Calculated properties

GaI3 adsorbed on α-cristobalite SiO2(101) with 4.9 single silanols per nm², coverage 0.61 per nm², intact / HSE06-D3//r2SCAN+rVV10 (remark: the same calculation in r2SCAN+rVV10 missed its lab check; counts from the monomer, though the vapour can be largely dimers) / adsorption energy (negative if bound) -1.34 eV